Computed values

Calculations on the tin-arsenic pair (Sn_{Ga}–As_{Ga}) in zinc-blende gallium arsenide (F-43m) (charge 0, spin 1/2, about Cs symmetry, nucleus: As with 2 Ga at 2.45 Å and 1 Sn at 2.57 Å, 3.24 Å from the atom with the most spin) with DD-PBE0 on HSE06 geometries yield a ⁷⁵As NQCC of 92.6 MHz and an integrated spin magnetization in the atom's Voronoi volume of 0.027 electrons.